{"compound": "MgCuAs", "space_group": "No. 129", "method": "DFT-r2SCAN", "theoretical density [g/cc]": 5.50, "formation energy ΔEcp relative to the most competing phases [meV per atom]": 22, "cohesive energy (E_coh) [eV atom⁻¹]": 3.25}
{"compound": "Chevrel phase CaMo6Se8", "method": "r2SCAN+rVV10, from the Fermi surface", "average unscreened plasma frequency [eV]": 1.08}
{"compound": "matlockite PbClF", "method": "DFT-r2SCAN", "theoretical density [g/cc]": 7.09, "formation energy ΔEcp relative to the most competing phases [meV per atom]": -42, "cohesive energy (E_coh) [eV atom⁻¹]": 3.68, "experiment": "density = 7.12 g/cm³ (matlockite, microbalance)"}
{"compound": "Cu2GeTeS2", "space_group": "No. 9", "method": "r2SCAN+rVV10", "volume per atom [Å³ per atom]": 20.6}